α-La3Al11, r²SCAN geometry, a < b < c setting by HSE06 -> resistivity–mean free path product for transport along a, constant-λ approximation 28.0 ×10⁻¹⁶ Ω m², (ρ₀λ)_b, constant mean free path 24.8 ×10⁻¹⁶ Ω m², ρλ along the c axis at constant λ 25.5 ×10⁻¹⁶ Ω m², resistivity × mean free path (constant MFP, based on direction-averaged conductivity) 26.0 ×10⁻¹⁶ Ω m²
hexagonal LuPtSn (space group P-62m), r2SCAN lattice parameters and atomic positions by HSE06 + Boltzmann transport with a constant relaxation time (remark: the same calculation in r2SCAN missed its lab check on Hall coefficients for a constant mean free path; so anisotropic that a polycrystal's value can lie far from the mean) -> weak-field ordinary Hall coefficient at 295 K with the magnetic field along the a axis 4.08 ×10⁻¹⁰ m³/C, ordinary part of the weak-field Hall coefficient at 295 K for H//c (RH < 0 if electron-like) 38.0 ×10⁻¹⁰ m³/C, direction-averaged ordinary low-field Hall coefficient RH at 295 K (negative for electrons) 15.4 ×10⁻¹⁰ m³/C
monoclinic (P21/c) HfO2, clamped to the polar phase's (011) plane at -3% biaxial strain, in its own lowest orientation by PBEsol (remark: not checked against measurements) -> relative energy (polar Pca2_1 film = 0) -106.5 meV per formula unit
Si(100)-(2×1) with one Si–NH2 and one Si–H per dimer and all Si–NH2 sites along the same edge of the row, reaction N-H* + SiMe3(NMe2) → N-SiMe3* + HNMe2 (SiMe3(NMe2) = (dimethylamino)trimethylsilane), lateral cell area: 1.18 nm² by r2SCAN+rVV10 (remark: not checked against measurements) -> adsorbed-product state energy with respect to the isolated reactants -0.75 eV, reaction energy from the separated reactants to the separated products -0.34 eV, energy cost of desorbing the volatile by-product 0.40 eV
Al in place of W in the W(110)/HfO2 (amorphous)/W(110) heterostructure with a surplus of 6.2 O per nm², interface 1, first electrode layer from the oxide, 2 oxygen and 6 tungsten neighbours, N = 8.8×10¹³ cm⁻² by HSE06 (remark: one site in one model; includes a wider rearrangement of the stack; only its sign was checked against measurements) -> electron barrier shift (positive for an increase in effective work function) 0.00 eV
Ag substituting for Si at the (110) twin boundary in MnP-type NiSi, 2.94 solute atoms per nm² by r2SCAN + Landauer transport (remark: this method missed its lab check on pure metals' clean boundaries; may not be converged) -> solute-induced increase in specific grain boundary resistance 0.66 fΩ m², AR 1.83 fΩ m², mean electron reflectance 52.5 %, specific Landauer conductance (per unit area) 0.2871 ×10¹⁵ S/m²
(0001) surface of fluorinated α-Al2O3, 15.3 F atoms/nm², ligand transfer F* + BCl3 → Cl* + BFCl2, which hands Cl to a top Al atom (originally bonded to 3 O and 3 F; already with 1 Cl in place of as many F), lateral cell area of 1.37 nm² by HSE06-D3(BJ)//r2SCAN+rVV10 (remark: r2SCAN+rVV10 missed its lab check on barriers; a surface atom is also pulled from its site) -> activation energy from the adsorbed state 2.41 eV, ΔETS (relative to the separated reactants) 2.00 eV, reverse activation energy from the adsorbed products 0.19 eV
a-Si3N4 with 4.3 NH2/nm² and 4.3 NH/nm², reaction Ru(dmbd)(CO)3 → Ru(dmbd)(CO)2* + CO (Ru(dmbd)(CO)3 = tricarbonyl(2,3-dimethylbutadiene)ruthenium), lateral cell area: 1.16 nm² by rev-vdW-DF2//r2SCAN+rVV10 (remark: r2SCAN+rVV10 missed its lab check on barriers; its edge-sharing tetrahedra may be unusually reactive; one patch of a glass that a learned potential made; the slab has a lower form) -> activation barrier from the adsorbed state 1.71 eV, saddle-point energy relative to the isolated reactants 1.04 eV
monoclinic IGZO (space group P2/m), magnesium-oxygen pair (Mg_Zn–O_i), ordered-cation model, ground-state structure for each q by HSE06 (remark: not checked against measurements) -> relaxation volume of the defect with charge -2, electron chemical potential at the VBM 5.2 Å³, relaxation volume ΔV_rel of the -2 charge state, Fermi energy at the conduction band edge -2.2 Å³, strain derivative of the defect formation energy, dE_f/dε, for biaxial tension in the (001) plane, q = -2, EF at the VBM -278 meV/%, formation energy strain slope, uniaxial tension ∥ [100], q = -2, EF − E_VBM = 0 -61 meV/%
clean TiN(100) surface, bis(ethylcyclopentadienyl)ruthenium adsorbed on a full inhibitor layer of butylamine (bound by BuNH2 → C4H10N* + ½ H2; 5.6 per nm²), less one molecule per cell,, lateral cell area: 1.78 nm² by r2SCAN+rVV10 -> minimum molecule–inhibitor H–H distance 2.30 Å, z-position of the precursor Ru relative to the top heavy atom of the undisturbed layer 2.2 Å, net Bader charge of the adsorbed molecule 0.01 e
adlayer of iPr-amd on Co/Si-terminated CoSi2(110), 1.62 nm² cell, iPr-amd: N,N'-diisopropylacetamidinate by RPBE//rev-vdW-DF2 (remark: not checked against measurements; a forced packing, past saturation) -> coverage-dependent average formation energy per adsorbate, θ = 2.5 nm⁻², relative to CH4, NH3 and H2 in the gas phase 10.73 eV
a single Cu adatom at an A step (with a square microfacet), with Bi in every second site of its edge, of Cu(111) by transition-state theory on PBEsol with r2SCAN+rVV10's prefactor (remark: the same calculation in r2SCAN+rVV10 missed its lab check on barriers; the adatom is metastable, as it's lower once it enters or rearranges the surface; the added element's arrangement is assumed; only a scale, as the barrier is under 3 kT) -> terrace hopping rate per path at 25 °C 1.3e+11 s⁻¹, terrace hopping rate per path at 100 °C 2.2e+11 s⁻¹, terrace hopping rate per path at 250 °C 4.1e+11 s⁻¹, terrace hopping rate per path at 400 °C 5.8e+11 s⁻¹